Calculated properties

H diffusion along the Σ13 (510)[001] symmetric tilt grain boundary in bcc Mo
functional: r²SCAN
remark: this method missed its lab check
ΔE_seg (reference: most stable solute site in bulk Mo, negative = segregation favored): -0.99 eV

magnesium interfacial diffusion at the coincidence-lattice interface of Mo(110) against Ti-terminated TiN(111), periodic interface cell with 14:13 surface cells, 0.8° between the lattices, TiN strain 0.2% × -2.7%
functional: GGA-PBEsol
remark: the same calculation in r2SCAN missed its lab check; an idealized interface
ΔE_seg (reference: most stable solute site in bulk Mo, negative = segregation favored): -0.01 eV